1. fifth transition state in the aqueous cleavage of the Si-O bond of SiF3-OSi(OH)3 (a cluster model of SiO2) by HF with H3PO4, 3 further explicit waters, etchant at 1 mol/L, its parts already together, associative path; at this point: Si-O breaks: B3LYP-D4/C-PCM length of the Si–O bond to the leaving group 2.500 Å, unsigned wavenumber of the imaginary mode 38 cm-1
2. first transition state in the aqueous cleavage of the Si-O bond of Si(CH3)3-OSiH3 (a cluster model of a low-k organosilicate) by OH⁻, 3 further explicit waters, etchant at 1 mol/L, associative path; at this point: Si-O forms: B3LYP-D4/C-PCM length of the Si–O bond to the leaving group 1.751 Å, unsigned wavenumber of the imaginary mode 112 cm-1, Si···O distance for the bond being formed 2.422 Å, attack angle relative to the bond to the leaving group 180 degrees